crystal, symmetry, theory, result
C10H10N6O, No. 15, r²SCAN+rVV10, C 2p PDOS per atom integrated over occupied states 2.7; centre of gravity of the occupied C 2p states with respect to the top of the valence band -5.13 eV; H 1s PDOS per atom integrated over occupied states 0.6; centre of gravity of the occupied H 1s states with respect to the top of the valence band -6.45 eV; O 2p PDOS per atom integrated over occupied states 5.1; centre of gravity of the occupied O 2p states with respect to the top of the valence band -3.00 eV
Cu8Ga, No. 139, DFT-r2SCAN, unscreened Drude plasma energy 8.20 eV; minimum unscreened ħω_p over polarizations 8.02 eV; lowest plasmon excitation energy 11.14 eV; localized surface plasmon resonance quality factor −ε1/ε2 at 633 nm 2.6; solar absorptivity of the opaque material 18 %; light transmittance τv of a 10 nm layer 45 %
SrCmVO4, Aem2, r²SCAN+U, enthalpy of formation -3.13 eV per atom
Sc4TiCo5, P4/mmm, DFT-r2SCAN, Im ε_inter at ħω = 0.5 eV 31; Im ε_inter at ħω = 0.75 eV 22; Im ε_inter at ħω = 1 eV 16; Im ε_inter at ħω = 1.25 eV 14; Im ε_inter at ħω = 1.5 eV 13; Im ε_inter at ħω = 2 eV 17
Na2GeIr2S6, No. 12, DFT-r2SCAN, enthalpy of formation -0.80 eV per atom
Ba2MgS3, No. 62, r²SCAN+rVV10, single-crystal elastic constant C44 28.0 GPa; single-crystal elastic constant C55 27.2 GPa; single-crystal elastic constant C66 34.2 GPa
Hf12InAl3, No. 123, DFT-r2SCAN, Im ε_inter at ħω = 0.5 eV 60; Im ε_inter at ħω = 0.75 eV 56; Im ε_inter at ħω = 1 eV 53; Im ε_inter at ħω = 1.25 eV 44; Im ε_inter at ħω = 1.5 eV 31; Im ε_inter at ħω = 2 eV 30
Zr2TiCu, P4/mmm, DFT-r2SCAN, average Zr Bader charge 0.39 e; average Ti Bader charge 0.36 e; average Cu Bader charge -1.15 e
Ag12TeO7, No. 148, DFT-r2SCAN, real part of the relative permittivity at 633 nm 4.9; dielectric loss factor ε″ at 633 nm wavelength 5.8
C13H9CuN3O3S2, No. 2, r²SCAN+rVV10, N 2p PDOS per atom integrated over occupied states 3.6; centre of gravity of the occupied N 2p states with respect to the top of the valence band -4.87 eV; H 1s PDOS per atom integrated over occupied states 0.7; centre of gravity of the occupied H 1s states with respect to the top of the valence band -6.17 eV; S 3p PDOS per atom integrated over occupied states 2.9; centre of gravity of the occupied S 3p states with respect to the top of the valence band -3.25 eV
MgRuGa, No. 47, DFT-r2SCAN, volume 18.2 Å^3/atom
EuReH9, P63/mmc, DFT-r2SCAN, enthalpy of formation -0.30 eV per atom
CaYb(CN2)Cl2, No. 8, DFT-r2SCAN, average Ca Bader charge 1.60 e; average Yb Bader charge 1.63 e; average C Bader charge 1.74 e; average N Bader charge -1.67 e; average Cl Bader charge -0.82 e
MgMn3CrO8, No. 12, DFT-HSE06, theoretical VBM–CBM gap 1.82 eV
RbFe(SO4)2, P-3, r²SCAN+U, largest sphere-integrated spin magnetisation 4.07 μ_B
SrLaIr, No. 11, DFT-r2SCAN, bulk modulus K 40 GPa